Formula & Case & Method & Remark & Initial-state chemical shift of the Ga 1s binding energy from its mean in the defect-free film [eV] & Initial-state ΔBE(Ga 1s) vs. the same atom without the defect [eV] \\
\hline
amorphous Ga-Zn-O with Ga:Zn = 1:1 & Ga atom (bonded to 4 O; 2.29 Å from the defect) at interstitial H (charge -1; as a hydroxyl; nearest metals Ga at 2.3 Å, Zn at 2.4 Å, Zn at 2.6 Å, Zn at 2.7 Å and Zn at 2.9 Å) & r2SCAN & not checked against measurements; a learned potential made the glass; metals trap two of the electrons; without the cell's charged background, about 0.2 eV higher per unit of positive charge; with the core hole its sign may differ & 0.30 & 0.31 \\